Calculated properties

Q: What does r²SCAN+rVV10 give for TeSeO₄ (P2₁)?
A: The computed direct gap Eg^dir is 3.40 eV.

Task: estimate the hybrid DFT (HSE06) result for LiO₂ (I4/mmm).
Answer: computed direct gap Eg^dir 0.91 eV

Q: What does hybrid DFT (HSE06) give for SrSn₂As₂ (R3̄m)?
A: The computed direct gap Eg^dir is 0.05 eV and the density is 5.64 g/cm³.

Task: estimate the hybrid DFT (HSE06) result for CsHgScTe₃ (Cmcm).
Answer: computed direct gap Eg^dir 1.51 eV

Task: estimate the hybrid DFT (HSE06) result for SrBr₂·H₂O (Pnma).
Answer: computed direct gap Eg^dir 5.62 eV and computed band gap including spin-orbit coupling 5.49 eV

Q: What does DFT (r2SCAN) give for KYO₂ (Fd3̄m)?
A: The computed direct gap Eg^dir is 3.94 eV.

Q: What does hybrid DFT (HSE06) give for BaSnN₂ (P6₃/mmc)?
A: The computed direct gap Eg^dir is 1.80 eV.

Task: estimate the hybrid DFT (HSE06) result for ScRh(BO₃)₂ (R3̄).
Answer: computed direct gap Eg^dir 3.88 eV